DFT results

Cu3UO4 in I4/mmm / r²SCAN / formation energy per atom: -1.54 eV atom⁻¹
Sr4Ir4CdInSi2 in I4mm / AM05 (remark: doubtful: it includes the strain energy of another functional's geometry) / formation energy per atom: -0.44 eV atom⁻¹
LiRhS2 in P-3m1, under +1.5% shear between [0001] and [1-100] / DD-r²SCANH+SOC / theoretical E_g (direct): 1.935 eV
Sc5YO9 in P31m / PBEsol / wavenumber of the lowest-lying optical phonon at the Brillouin zone centre (negative if imaginary): 76.23 1/cm